Simulation summary

Ti2Ir3Rh3 (P-6m2), Mn(Ti) (site 2 of 2), 1 out of 6
functional: PET-OMat-S (machine-learned potential)
substitutional energy: 2.01 eV

scheelite-type potassium tetraoxoruthenate(VII), Cs(K), 1 out of 4
functional: r²SCAN
unit-cell parameter a: 5.759 Å
c: 12.94 Å
average distance from the dopant site to its 8 nearest neighbors: 2.997 Å
volume change per atom: 6.804 %